First-principles data

| Formula | System | Functional | Remark | Work function φ [eV] |
|---|---|---|---|---|
| TaS2 | 2D form, two layers, turned 180°, S over S | rev-vdW-DF2 | - | 6.15 |
| HfSTe | 2D form, two layers, turned 180°, Te over Te | DFT (PBE) | - | 4.86 |
| C | 2D form, two layers, parallel, C over C | rev-vdW-DF2 | doubtful | 4.43 |
| NbS2 | 2D form, two layers, turned 180°, S over a hollow | DFT-LDA | - | 6.40 |